{"compound": "wurtzite AlN", "space_group": "P63mc", "system": "Tc on Al's site, charge +1, spin 1/2, about Cs symmetry, nucleus: Al with 4 N at 1.87 to 1.91 Å, 3.16 Å from the atom with the most spin, mean of 2 alike", "method": "HSE06", "e²qQ/h of ²⁷Al [MHz]": 3.91, "η_EFG": 0.64, "atomic spin population (Voronoi partitioning) [electrons]": 0.006, "integrated s spin density inside the atomic PAW sphere [electrons]": 0.002, "l = 1 component of the spin population in the atom's PAW sphere [electrons]": 0.003, "d-orbital spin population in the atom's PAW sphere [electrons]": 0.001}